- InRh2Mg (space group #123): r²SCAN mean Bader charge (Mg) 1.60 e, mean Bader charge (Rh) -1.07 e, mean Bader charge (In) 0.54 e
- FeRbBr4 (space group #11): r2SCAN+U+rVV10 mean Bader charge (Rb) 0.86 e, mean Bader charge (Fe) 1.43 e, mean Bader charge (Br) -0.57 e
- In3Ir2La3 (space group #189): r²SCAN bulk modulus 76 GPa
- Sn5Ru3Y2 (space group #72): r²SCAN mean Bader basin volume (Y) 16.8 Å³, mean Bader basin volume (Ru) 22.0 Å³, mean Bader basin volume (Sn) 22.8 Å³
- EuSi2 (space group I41/amd): r²SCAN elastic constant (C11) 100 GPa, elastic constant (C12) 30.3 GPa, elastic constant (C13) 43.2 GPa, elastic constant (C33) 194 GPa, elastic constant (C44) 53.8 GPa, elastic constant (C66) 53.8 GPa
- MnSc2Ge2 (space group #127): r²SCAN shear modulus 69.7 GPa, Young's modulus 166 GPa, Poisson ratio 0.19, density 5.30 g/cm³, hydrostatic bulk modulus 88.3 GPa, universal anisotropy index 0.33
- Hg2AgAcF8 (space group #119): r2SCAN with spin–orbit coupling r2SCAN gap with the coupling 0.87 eV
- CaTi2O4-type Al2MgO4: r2SCAN shifted to the HSE06 gap refractive index at long wavelengths 1.72, electronic permittivity 2.94, refractive index at 589 nm 1.73, birefringence at long wavelengths 0.020, birefringence at 589 nm 0.021, Abbe number 87; vs observed: Al2MgO4 (Fd-3m): electronic permittivity = 2.95 (square of refractive index, labelled sodium D line); Al2MgO4 (spinel, Fd-3m): refractive index = 1.71 (at 589 nm, natural gem)